Calculated properties

compound; functional; volume [Å^3/atom]
L10 TiGa; GGA-PBEsol; 15